Calculated properties

t-ZrO₂, vanadium-for-zirconium substitution
functional: r2SCAN
remark: this charge state isn't settled
Bader charge of the V atom (defect charge -3): 1.55 e

anatase TiO₂, vanadium-for-titanium substitution
functional: r2SCAN
Bader charge of the V atom (defect charge +1): 2.41 e
Bader charge of the V atom (defect charge 0): 2.26 e
Bader charge of the V atom (defect charge -1): 2.03 e